First-principles data

formula & space group & method & result \\
\hline
FeHfP & P-62m, #189 & r2SCAN & density of states at the Fermi level with spin-orbit coupling 0.28 per eV per atom; spin-orbit-corrected cohesive energy E_coh 5.65 eV atom⁻¹ \\
AuBi2Pd3Sb6 & R-3, #148 & r2SCAN & density of states at the Fermi level with spin-orbit coupling 0.36 per eV per atom \\
CeRh2P2 & P4/nmm & r2SCAN & electron occupation of the 3p subshell per phosphorus atom 3.4; P 3p-band center vs. E_F (occupied states) -4.63 eV \\
Sr2NiBiN & P4/mmm & r2SCAN & ε″ (interband, 0.5 eV) 3.7; ε″ (interband, 0.75 eV) 3.8; ε″ (interband, 1 eV) 4.1; ε″ (interband, 1.25 eV) 4.2; ε″ (interband, 1.5 eV) 3.0; ε″ (interband, 2 eV) 4.2 \\